DFT results

Ni replacing Si at the (111) twin boundary in NiSi with the MnP structure, a single antisite in a boundary cell of area 1.14 nm² by DFT (r2SCAN) (remark: not checked against measurements; a lower, rearranged form isn't counted; the cut leaves faces that lie above the crystal's plain ones) → ΔW_sep per antisite atom (Rice-Wang, negative for embrittlement), antisite atom in its lowest-energy site on either fracture surface 0.42 eV, change in the work of separation per unit area, antisite atom at its most stable site on either fracture surface 0.06 J m⁻², fracture-surface segregation energy of an antisite atom in NiSi, from a bulk substitutional site to its most stable site on either fracture surface, negative if bound -0.53 eV